3C-SiC (F-43m), Zr on Si's site, neutral, 1e20 defects/cm³; HSE06 (partly with r2SCAN force constants) + T-matrix and Boltzmann transport (remark: the same calculation in r2SCAN missed its lab check; from a small supercell, whose images affect the defect strongly); average rate of phonon scattering by defects at 2 THz 0.88 ns⁻¹; average rate of phonon scattering by defects at 3 THz 9.2 ns⁻¹; average rate of phonon scattering by defects at 4 THz 150 ns⁻¹; average rate of phonon scattering by defects at 6 THz 160 ns⁻¹; average rate of phonon scattering by defects at 8 THz 99 ns⁻¹; average rate of phonon scattering by defects at 12 THz 62 ns⁻¹
O$_2$* on Si-terminated C54-TiSi$_2$(111); detailed balance with unit sticking on r2SCAN+rVV10//rev-vdW-DF2 (remark: the same calculation in rev-vdW-DF2 missed its lab check on binding energies; some starts fell apart, so it may be short-lived); log10(k$_d$/s⁻¹) for desorption at 200 °C -8.1; log10(k$_d$/s⁻¹) for desorption at 300 °C -3.9; log10(k$_d$/s⁻¹) for desorption at 400 °C -1.0
the reaction Mo(PhMe)2(g) + 7 N2H4(g) → Mo(s) + 14 HCN(g) + 15 H2(g); CCSD(T) with measured sublimation enthalpies; 298 K reaction enthalpy 9.37 eV
amorphous SiO2 with 4.1 OH per nm², (ethylcyclopentadienyl)(pyrrolyl)ruthenium adsorbed, 1.45 nm² cell; r2SCAN+rVV10 (remark: one patch of a glass that a learned potential made; the slab has a lower form); adsorption-induced change in cell dipole moment, positive with the positive end outward 0.29 e Å; zero-point energy correction to the adsorption energy 0.03 eV; entropy of adsorption in the harmonic approximation at 250 °C and 1 bar -207 J/(mol K)
hydrogen interstitial defect in a-Ga-Zn-O, Ga/Zn = 5/1, site-averaged; DFT-HSE06 (remark: a learned potential made the glass; not checked against measurements); minimum one-hop energy barrier, proton to another O atom, q = +1 0.70 eV; minimum one-step diffusion barrier for H hopping between metal neighbors in the -1 charge state 0.81 eV; min. single-hop energy barrier for hydroxyl formation from H bound to metal, charge state -1 1.30 eV
Hf$_{0.5}$Zr$_{0.5}$O$_2$ (polar orthorhombic, No. 29) doped with Sc and Nb on 12.5% and 12.5% of the cation sites respectively, zero stress, single Hf$_{12}$Zr$_{12}$Sc$_4$Nb$_4$O$_{64}$ SQS, homogeneous polarization switching via Pbcm, O ions crossing the cation planes; DFT-PBEsol (remark: not checked against measurements); transition-state energy for polarization switching, relative to the initial polar state 133.9 meV per formula unit; energy of the polarization-reversed state with respect to the starting state, for a fixed dopant arrangement 1.2 meV per formula unit; spontaneous polarization P$_s$ (half the switched charge along c) 66.9 μC/cm2
gas-phase dissociation SiMe3(NEt2) → SiMe3 + NEt2; B2GP-PLYP-D3(BJ)//ωB97X-D3(BJ) (remark: not checked against measurements); bond dissociation energy D_0 4.02 eV
otherwise H-covered Si(001)-2×1 under −3.0% in-plane strain, reaction Cl* + H* → HCl(g) (recombinative desorption) at neighbouring atoms of two dimers in one row (Si-Cl and Si-H), 2.22 nm² supercell; transition-state theory on HSE06-D3(BJ)//r2SCAN+rVV10 with a ωB97M-V cluster correction (remark: r2SCAN+rVV10 missed its lab check on barriers; a state with two lone dangling bonds may have a lower, spin-polarized form; the products lie above the transition state; the saddle may be that of another motion); log10 k (k in s⁻¹) at 400 °C -8.8; log10 k (k in s⁻¹) at 600 °C -3.4; log10 k (k in s⁻¹) at 800 °C 0.0; log10 k (k in s⁻¹) at 1000 °C 2.3
gas-phase reaction Mo(thd)3 + NH3 → Mo(NH2)(thd)2 + Hthd, thd: 2,2,6,6-tetramethyl-3,5-heptanedionato; PBE0-D3(BJ) (remark: not checked against measurements); molar enthalpy of reaction, Δ_rH_m, at 298 K 159.5 kJ/mol; ΔS of reaction at T = 298 K and p = 1 bar 58 J/(mol K)
the reaction CH2CNH* → CHCNH* + H* on Rh(111); optB88-vdW//rev-vdW-DF2 (remark: the same calculation in rev-vdW-DF2 missed its lab check); E$_{TS}$ − E$_{IS}$, with the adsorbed reactant as initial state 0.79 eV; E$_{TS}$ relative to the gas-phase reactant -1.48 eV
GaN (P6$_3$mc, #186), decohesion between adjacent (11$\bar{2}$0) planes, WZ, layer spacing at cut 1.59 Å, both faces Ga–N terminated; DFT-r2SCAN; unrelaxed separation energy at an opening displacement of 0.15 Å 0.183 J/m²; unrelaxed separation energy at an opening displacement of 0.3 Å 0.623 J/m²; unrelaxed separation energy at an opening displacement of 0.45 Å 1.173 J/m²; unrelaxed separation energy at an opening displacement of 0.49 Å 1.327 J/m²; unrelaxed separation energy at an opening displacement of 0.6 Å 1.744 J/m²; unrelaxed separation energy at an opening displacement of 0.8 Å 2.452 J/m²
CH$_2$C(C)C(C)CHCHC* dissociation into CH$_2$C(C)CCHCHC* and C* on Ru(0001); harmonic transition-state theory on optB88-vdW//rev-vdW-DF2 (remark: the same calculation in rev-vdW-DF2 missed its lab check on barriers); log10(k$_f$/s⁻¹) at 200 °C -0.9; log10(k$_f$/s⁻¹) at 300 °C 1.6; log10(k$_f$/s⁻¹) at 400 °C 3.3; common logarithm of the rate constant of the back reaction in s⁻¹ per site, at 300 °C and unit coverages 4.2
3-atom Nb cluster on the Cu(111) surface, lowest-energy flat-lying configuration; r2SCAN+rVV10; minimum Nb–Nb distance within the cluster 2.46 Å; distance to the nearest surface Cu atom 2.61 Å; sum of the Bader charges of the cluster atoms 1.19 e; m$_s$ of the cluster (Hirshfeld, net) 0.3 μ_B; cluster–support adhesion energy, E$_{adh}$ (gas-phase cluster fixed in the adsorbed geometry as reference, positive for binding) 7.97 eV
InGaZnO$_4$ (P2/m, #10), F$_\text{i}$-H$_\text{i}$ complex, Ga and Zn ordered in rows, charge +1, spin 1/2, about C1 symmetry, nucleus: O with 2 Ga at 1.81 to 2.07 Å and 1 Zn at 2.02 Å, 2.25 Å from the atom with the most spin; DFT-HSE06 (remark: a lower, rearranged state exists); isotropic ¹⁷O hyperfine constant A$_{iso}$ -42.3 MHz; ¹⁷O axial hyperfine parameter b with A∥ = a + 2b -60.6 MHz; C$_Q$(¹⁷O) -4.64 MHz; EFG asymmetry (V$_{xx}$ − V$_{yy}$)/V$_{zz}$ 0.86; net unpaired spin inside the atomic Voronoi polyhedron 0.361 electrons; integrated s spin density inside the atomic PAW sphere 0.008 electrons
a-InGaZnO (In:Ga:Zn = 1:3:6), Zn atom (bonded to 4 O at 1.91 to 2.03 Å), quenched sample no. 4, free of defects; LAK on r2SCAN geometries (remark: such values missed their lab check; a learned potential made the glass); QCC C_Q for Zn-67 24.0 MHz
In-Ga-O in the amorphous phase (In:Ga at. ratio 1:5), O atom (bonded to 1 In and 2 Ga at 1.81 to 2.16 Å), quenched sample no. 1, free of defects; LAK on r2SCAN geometries (remark: such values missed their lab check; a learned potential made the glass); electric quadrupole coupling constant C_Q of the O-17 nucleus 5.95 MHz
β-Si$_3$N$_4$ (P6$_3$/m, #176), Si$_\text{N}$-v$_\text{N}$ complex, charge state 0, on the N site with 3 Si neighbors at 1.73 Å and the N site with 3 Si neighbors at 1.73–1.74 Å; DFT-r2SCAN (remark: such values missed their lab check); initial-state N 1s core-level binding-energy shift relative to the perfect crystal, averaged over 2 atoms 2.7 Å from the defect center -0.04 eV; initial-state N 1s core-level binding-energy shift relative to the perfect crystal, averaged over 2 atoms 2.9 Å from the defect center -0.15 eV; initial-state N 1s core-level binding-energy shift relative to the perfect crystal, averaged over 2 atoms 3.0 Å from the defect center 0.44 eV; N 1s E$_B$(defective) − E$_B$(pristine) in the initial-state picture for an atom 3.2 Å from the defect centre 0.51 eV; initial-state N 1s BE shift vs. pristine bulk (one atom at 3.8 Å from the defect center, lower-valued of 2 distinct environments there) -0.06 eV; initial-state ΔE$_B$(N 1s) w.r.t. perfect crystal (avg. of 2 atoms at r = 3.8 Å from defect center, higher-valued of 2 site types at this r) 0.08 eV
gaseous MoCp(NH2), name: amido(cyclopentadienyl)molybdenum; ωB97M-V//ωB97X-D3(BJ); E(cation//cation) − E(cation//neutral) -0.25 eV; negative-ion energy change on relaxing from the neutral's geometry -0.05 eV
the gas-phase reaction AlH(CH3)I → Al(CH3) + HI; ωB97M-V//PBE0-D3(BJ) (remark: this method missed its lab check); 298 K enthalpy of reaction 253.8 kJ/mol
heavily Bi-doped Si$_3$Ge (P-4m2) with 6.25% substitution on the Ge sublattice (7.5×10²⁰ cm⁻³), ordered-alloy model without spin-orbit coupling, periodic arrangement of neutral dopant atoms, undoped bulk r2SCAN cell dimensions; DFT-r2SCAN (remark: not checked against measurements; the sampled k-points may miss some valleys); E$_F$ − E$_C$ (undoped host with the same number of electrons in jellium) 0.397 eV
RuHCl3* → RuCl3* + H* on the Al-terminated RuAl(100) surface; rev-vdW-DF2 (remark: this method missed its lab check); E$_{TS}$ − E$_{IS}$, with the adsorbed reactant as initial state 1.28 eV
monoclinic HfO$_2$, Bi$_\text{Hf}$ center, most favourable atomic arrangement for each defect charge; DFT-r2SCAN (remark: not checked against measurements); lowest eigenvalue of the elastic dipole tensor in charge state +1, with the Fermi level at the VBM (positive for lattice expansion) 0.9 eV; elastic dipole tensor, middle principal component, q = +1, E$_F$ at VBM, positive if the defect expands the lattice 6.1 eV; largest elastic dipole eigenvalue at charge +1, Fermi energy at the valence-band maximum (positive if the lattice expands) 7.0 eV
cyclo[CH(SiI)CHCHCHCH]* → cyclo[CH(Si)CHCHCHCH]* + I* on Si-terminated PtSi(011) (b < a < c); RPBE//rev-vdW-DF2 (remark: the saddle has no imaginary mode on a rigid slab); E$_{TS}$ − E$_{IS}$, with the adsorbed reactant as initial state 0.46 eV
1L-SnSe in the SnS-type phase, at -2% strain along the armchair axis with the other axis held, in a form with the cell's two metals shifted opposite ways, on the polar form's lattice; DFT-r2SCAN (remark: not checked against measurements); E$_{tot}$ w.r.t. the polar form 70.63 meV per 4-atom cell